Calculated properties

* K2CdCl2Br2 (I4/mmm, No. 139): PBE0 elastic stiffness c33 33.19 GPa, elastic stiffness c44 5.76 GPa, Hill-averaged Poisson ratio 0.315, polycrystalline P-wave velocity 3.143 km/s, polycrystalline transverse sound velocity 1.633 km/s, Debye temperature from elastic constants 170.8 K
* ordered Cs0.5Rb0.5F (P4/mmm, No. 123): DFT (PBEsol) elastic stiffness c33 83.73 GPa, elastic stiffness c44 3.36 GPa, Hill-averaged Poisson ratio 0.339
* RhCuAl4 (P3m1): DFT (PBEsol) elastic stiffness c33 194.9 GPa, elastic stiffness c44 49.59 GPa, Drude plasma energy ħω_p averaged over directions 6.583 eV, Drude plasma frequency for light polarized in the basal plane 6.588 eV, unscreened plasma frequency along c 6.573 eV, directionally averaged resistivity–mean free path product 9.832 10⁻¹⁶ Ω m²
* CoAuSn4 (P4/mmm, No. 123): DFT (PBEsol) elastic stiffness c33 130.2 GPa, elastic stiffness c44 19.46 GPa, Drude plasma energy ħω_p averaged over directions 4.978 eV, Drude plasma frequency for light polarized in the basal plane 4.907 eV, unscreened plasma frequency along c 5.117 eV, directionally averaged resistivity–mean free path product 14.71 10⁻¹⁶ Ω m²
* VAgGa (P4/nmm, No. 129): DFT (PBEsol) elastic stiffness c33 179.4 GPa, elastic stiffness c44 71.64 GPa, Drude plasma energy ħω_p averaged over directions 4.440 eV, Drude plasma frequency for light polarized in the basal plane 5.325 eV, unscreened plasma frequency along c 1.557 eV, directionally averaged resistivity–mean free path product 13.58 10⁻¹⁶ Ω m²
* ZrPdSi (P-62m, No. 189): DFT (PBEsol) elastic stiffness c33 252.3 GPa, elastic stiffness c44 114.1 GPa, Hill-averaged Poisson ratio 0.296, polycrystalline P-wave velocity 6.058 km/s, polycrystalline transverse sound velocity 3.261 km/s, Debye temperature from elastic constants 429.0 K
* Ba4MgAl (P4/mmm, No. 123): hybrid DFT (HSE06) elastic stiffness c33 19.06 GPa, elastic stiffness c44 9.80 GPa, Hill-averaged Poisson ratio 0.191, polycrystalline P-wave velocity 2.805 km/s, polycrystalline transverse sound velocity 1.734 km/s, Debye temperature from elastic constants 156.7 K
* Cu2ZrP2 (P-3m1, No. 164): DFT (r2SCAN) elastic stiffness c33 241.2 GPa, elastic stiffness c44 54.09 GPa, Hill-averaged Poisson ratio 0.288, polycrystalline P-wave velocity 6.167 km/s, polycrystalline transverse sound velocity 3.365 km/s, Debye temperature from elastic constants 449.0 K
* Ti4TaAg3Al2 (P4mm): DFT (PBEsol) elastic stiffness c33 182.8 GPa, elastic stiffness c44 91.75 GPa, Hill-averaged Poisson ratio 0.322, polycrystalline P-wave velocity 5.179 km/s, polycrystalline transverse sound velocity 2.656 km/s, Debye temperature from elastic constants 350.2 K
* Ti2W5 (R-3m, No. 166): DFT (PBEsol) elastic stiffness c33 410.6 GPa, elastic stiffness c44 98.74 GPa, Hill-averaged Poisson ratio 0.333, polycrystalline P-wave velocity 4.963 km/s, polycrystalline transverse sound velocity 2.483 km/s, Debye temperature from elastic constants 332.2 K
* Hf3TiCN2 (I4mm, No. 107): DFT (PBEsol) elastic stiffness c33 437.3 GPa, elastic stiffness c44 127.4 GPa, Hill-averaged Poisson ratio 0.265, polycrystalline P-wave velocity 5.835 km/s, polycrystalline transverse sound velocity 3.298 km/s, Debye temperature from elastic constants 467.6 K
* Rb2TeO4 (I-42m): DFT (PBEsol) elastic stiffness c33 16.22 GPa, elastic stiffness c44 2.26 GPa, Hill-averaged Poisson ratio 0.414, polycrystalline P-wave velocity 2.628 km/s, polycrystalline transverse sound velocity 1.008 km/s, Debye temperature from elastic constants 110.5 K